gaseous AsF5, name: arsenic pentafluoride
functional: binary-encounter-Bethe (BEB) theory on G0W0 levels//ωB97X-D3(BJ)
remark: not checked against measurements
total electron impact ionisation cross-section at 20 eV: 0.708 Å²
total electron impact ionisation cross-section at 30 eV: 3.22 Å²
total electron impact ionisation cross-section at 50 eV: 6.16 Å²
total electron impact ionisation cross-section at 70 eV: 7.49 Å²
total electron impact ionisation cross-section at 100 eV: 8.18 Å²
total electron impact ionisation cross-section at 200 eV: 7.65 Å²